Computed values

r2SCAN predicts that Mn3Co4Ga (Im-3m) has a cell volume per atom of 11.4 Å³ per atom. BEEF-vdW, on RPBE's structures gives a LiNi3Ga4(11-20) slab (R-3m) a H adsorption energy (BEEF-vdW) of 0.03 eV, a CO adsorption energy (BEEF-vdW) of -0.97 eV and a ΔE_H* − ΔE_CO* (BEEF-vdW) of 1.00 eV. r²SCAN+rVV10 gives Zr5CuBi3 (P6_3/mcm) an elongation of the Wulff shape of 1.16, a flatness of the Wulff polyhedron of 1, a relative area of the most exposed facet family in the Wulff construction of 55 %, a ⟨γ⟩_Wulff of 1.38 J m⁻², a formation energy ΔEf for a 5 nm crystallite of -0.272 eV/atom and a degree of sphericity of the equilibrium crystal habit of 0.93. derived from HSE06, and from the study of doping limits (r²SCAN, against HSE06's band edges) predicts that cubic Mg2Si has a width of the Fermi-level window between the doping limits of 1.54 eV. r2SCAN predicts that the (001) surface of MgIrSi (Pnma) has a WF of 3.80 eV. r2SCAN predicts that a LaNi2AsN(170) slab (Cmcm) (no spin) has a γ_surf of 1.16 J m⁻². a search for surface states (r²SCAN) predicts that Sr3Ga2O6 (I4/mmm) has a computed band gap narrowing due to unoccupied surface states of 0.00 eV, a computed energy by which filled surface states extend into the bandgap of 0.00 eV and a computed total in-gap energy width of surface states of 0.00 eV. r2SCAN predicts that Fe6Si2B (P-62m) has a bulk modulus B0 of 208 GPa.